vdW-DF-cx predicts that CsLi<sub>2</sub>Au<sub>3</sub>Br<sub>6</sub> (C2/m) has a computed direct band gap of 2.533 eV.

HSE06 predicts that wurtzite AlN (P63mc) (-1.6% biaxial strain in the (11-20) plane) has a computed direct band gap of 5.759 eV. In the lab, unstrained AlN (wurtzite, P63mc) shows a band gap of 6.2 eV (300 K, direct).